* a-In–Ga–Zn–O with cation ratio In:Ga:Zn = 4:2:3, O atom (bonded to 1 In and 3 Zn at 1.93 to 2.32 Å), defect-free, quenched sample 4: r²SCAN with semicore states (remark: such values missed their lab check; a learned potential made the glass) electric quadrupole coupling constant C_Q of the O-17 nucleus 3.10 MHz
* step in which adsorbed N2H4 and adsorbed Br react to give adsorbed NH2NH and adsorbed HBr on Mo(111): optB88-vdW//rev-vdW-DF2 (remark: not checked against measurements) reaction energy relative to isolated adsorbed species, without coadsorbate interactions 1.34 eV